First-principles data

Within LAK on r2SCAN geometries, an O atom (bonded to 1 In, 1 Ga and 2 Zn; 3.82 Å from the defect) at interstitial H (charge -1; as H on metal; nearest metals In at 1.9 Å, Ga at 2.0 Å, Zn at 2.6 Å, Ga at 3.1 Å and Zn at 3.4 Å) in amorphous InGaZnO4 (remark: such values missed their lab check; a learned potential made the glass; usually not the lowest form at this charge; the sign means little, as η is near 1) is found to have a quadrupole coupling C_Q of ¹⁷O of 2.21 MHz.